{"formula": "ordered Ga₁.₅Al₀.₅O₃", "sg": "R3, no. 146", "case": "+1.6% biaxial strain in the (0001) plane", "xc": "PBE", "hole mass (harmonic mean over directions) [m_e]": 1.687}